Calculated properties

Formula; Symmetry; Case; Theory; Remark; Result
Ag; No. 225; unsupported 3.08-nm-thick nanosheet with (111) faces, made, 13 atomic layers, 300 K, current along [10-1]; PBEsol on rescaled r²SCAN geometries; not checked against measurements; "ballistic-limit G/W 36.0 G₀/nm; specific ballistic conductance G_b/A 0.918 ×10¹⁵ S/m²; (G_bal/A)/(G_bal/A)_bulk 0.992; conductivity relative to bulk at the same constant relaxation time 0.939"
CuAl2; No. 140; unsupported 1.1-nm-thick nanosheet with (100) faces, made, 11 atomic layers, both faces Al-terminated and cut 1.09 Å above the next Al layer, 300 K, current along [010]; r²SCAN; not checked against measurements; "ballistic-limit G/W 11.6 G₀/nm; specific ballistic conductance G_b/A 0.821 ×10¹⁵ S/m²; (G_bal/A)/(G_bal/A)_bulk 0.884; conductivity relative to bulk at the same constant relaxation time 0.807"
Nb; Im-3m; free-standing 2.97 nm thick (111) film, 31 atomic layers, 300 K, current along [10-1]; RPBE on rescaled r²SCAN geometries; "not checked against measurements; a slightly lower magnetic state may exist"; "ballistic conductance per unit width for a Fermi level shift of -0.2 eV 34.7 G₀/nm; ballistic conductance per unit width for a Fermi level shift of -0.1 eV 31.7 G₀/nm; ballistic conductance per unit width for a Fermi level shift of +0.1 eV 26.7 G₀/nm; ballistic conductance per unit width for a Fermi level shift of +0.2 eV 24.6 G₀/nm"
W; No. 229; unsupported 1.75-nm-thick nanosheet with (100) faces, made, 11 atomic layers, 300 K, current along [011]; PBEsol on rescaled r²SCAN geometries; not checked against measurements; "ballistic-limit G/W 16.1 G₀/nm; specific ballistic conductance G_b/A 0.720 ×10¹⁵ S/m²; (G_bal/A)/(G_bal/A)_bulk 0.794; conductivity relative to bulk at the same constant relaxation time 0.390"
PtAl; P213; free-standing 1.22 nm thick (100) film, 10 atomic layers, both faces Al/Pt-terminated and cut 0.92 Å above the next Al/Pt layer, 300 K, current along the less conductive in-plane <100> axis; RPBE on rescaled r²SCAN geometries; not checked against measurements; "ballistic conductance per unit width for a Fermi level shift of -0.2 eV 4.82 G₀/nm; ballistic conductance per unit width for a Fermi level shift of -0.1 eV 4.92 G₀/nm; ballistic conductance per unit width for a Fermi level shift of +0.1 eV 5.71 G₀/nm; ballistic conductance per unit width for a Fermi level shift of +0.2 eV 5.44 G₀/nm"
Mo; No. 229; unsupported 0.67-nm-thick nanosheet with (110) faces, made, 3 atomic layers, with 7.1 N atoms/nm² adsorbed in an ordered layer on the top face, 300 K, current along [001]; RPBE on rescaled r²SCAN geometries; not checked against measurements; "ballistic-limit G/W 7.97 G₀/nm; specific ballistic conductance G_b/A 0.917 ×10¹⁵ S/m²; (G_bal/A)/(G_bal/A)_bulk 0.736; conductivity relative to bulk at the same constant relaxation time 0.499; ballistic conductance relative to the clean film along the same crystal direction 0.613"
RuAl; No. 221; unsupported 1.12-nm-thick nanosheet with (111) faces, made, 13 atomic layers, both faces Al-terminated, 300 K, current along [10-1]; r²SCAN; not checked against measurements; "ballistic conductance per unit width for a Fermi level shift of -0.2 eV 12.4 G₀/nm; ballistic conductance per unit width for a Fermi level shift of -0.1 eV 11.5 G₀/nm; ballistic conductance per unit width for a Fermi level shift of +0.1 eV 9.41 G₀/nm; ballistic conductance per unit width for a Fermi level shift of +0.2 eV 7.43 G₀/nm"
Cu; No. 225; unsupported 1.07-nm-thick nanosheet with (100) faces, made, 6 atomic layers, with 7.8 O atoms/nm² adsorbed in an ordered layer on the top face, 300 K, current along [001]; RPBE on rescaled r²SCAN geometries; not checked against measurements; "ballistic conductance per unit width for a Fermi level shift of -0.2 eV 9.76 G₀/nm; ballistic conductance per unit width for a Fermi level shift of -0.1 eV 10.2 G₀/nm; ballistic conductance per unit width for a Fermi level shift of +0.1 eV 10.5 G₀/nm; ballistic conductance per unit width for a Fermi level shift of +0.2 eV 9.89 G₀/nm"
NiAl; Pm-3m; free-standing 3.04 nm thick (110) film, 15 atomic layers, with 8.6 F atoms/nm² adsorbed in an ordered layer on the top face, 300 K, current along [1-10]; RPBE on rescaled r²SCAN geometries; not checked against measurements; "ballistic-limit G/W 33.0 G₀/nm; specific ballistic conductance G_b/A 0.827 ×10¹⁵ S/m²; (G_bal/A)/(G_bal/A)_bulk 0.830; conductivity relative to bulk at the same constant relaxation time 0.703; ballistic conductance relative to the clean film along the same crystal direction 0.935"
TaP; No. 109; unsupported 2.28-nm-thick nanosheet with (001) faces, made, 16 atomic layers, unlike faces with the top one Ta-terminated, 300 K, current along the less conductive in-plane <100> axis; RPBE on rescaled r²SCAN geometries; "not checked against measurements; functionals differ widely on its moments"; "ballistic-limit G/W 8.06 G₀/nm; specific ballistic conductance G_b/A 0.272 ×10¹⁵ S/m²; (G_bal/A)/(G_bal/A)_bulk 5.40; conductivity relative to bulk at the same constant relaxation time 3.81; ratio of majority-spin to total ballistic conductance 55 %"
ZrN; No. 225; unsupported 0.4-nm-thick nanosheet with (111) faces, made, 3 atomic layers, both faces Zr-terminated, 300 K, current along [1-21]; PBEsol on rescaled r²SCAN geometries; not checked against measurements; "ballistic conductance per unit width for a Fermi level shift of -0.2 eV 7.54 G₀/nm; ballistic conductance per unit width for a Fermi level shift of -0.1 eV 7.17 G₀/nm; ballistic conductance per unit width for a Fermi level shift of +0.1 eV 6.54 G₀/nm; ballistic conductance per unit width for a Fermi level shift of +0.2 eV 6.61 G₀/nm"
Ta; No. 229; unsupported 1.87-nm-thick nanosheet with (110) faces, made, 8 atomic layers, 300 K, current along [1-1-1]; PBEsol + non-self-consistent spin-orbit coupling on rescaled r²SCAN geometries; not checked against measurements; "ballistic conductance per unit width for a Fermi level shift of -0.2 eV 35.2 G₀/nm; ballistic conductance per unit width for a Fermi level shift of -0.1 eV 34.1 G₀/nm; ballistic conductance per unit width for a Fermi level shift of +0.1 eV 31.7 G₀/nm; ballistic conductance per unit width for a Fermi level shift of +0.2 eV 29.9 G₀/nm"